* Ga2V2O7 (C2/c): r2SCAN+U and HSE06 static dielectric constant ε_0 16
* BaBiO(BO3) (Pnma): r2SCAN static dielectric constant ε_0 16
* Ni(O2)2F2 (Pca21): r2SCAN+rVV10 and HSE06 static dielectric constant ε_0 3
* Cs2CoF6 (Fm-3m): r2SCAN+U and HSE06 static dielectric constant ε_0 5
* Ba2HfZrN4 (P4mm): r2SCAN static dielectric constant ε_0 29
* KZn(BH4)3 (R3): r2SCAN static dielectric constant ε_0 5
* 2H-MoSe2: r2SCAN and r2SCAN+rVV10 static dielectric constant ε_0 13 [observed: static permittivity 17.8 (2H, in the basal plane, infrared reflectivity)]
* FeNbF6 (P-1): r2SCAN+U and HSE06 static dielectric constant ε_0 6
* Ta2NiRuSn2 (I-42d): r2SCAN static dielectric constant ε_0 30
* CsCrP2O7 (P21/c): r2SCAN+U and HSE06 static dielectric constant ε_0 6
* C4H4MnN8O2 (P21/c): r2SCAN+rVV10 and HSE06 static dielectric constant ε_0 6
* La2MnGaO6 (P21/c): r2SCAN+U and HSE06 static dielectric constant ε_0 25
* CaMnP4O12 (C2/c): r2SCAN+U and HSE06 static dielectric constant ε_0 6
* K2NiF4-type Rb2MgF4 (I4/mmm): r2SCAN static dielectric constant ε_0 6
* GeNb2O6 (Cc): r2SCAN static dielectric constant ε_0 37
* Mg2TiO4 (P4122): r2SCAN static dielectric constant ε_0 15 [observed: Mg2TiO4 (spinel, Fd-3m): static permittivity 14 (293 K, at 1 MHz)]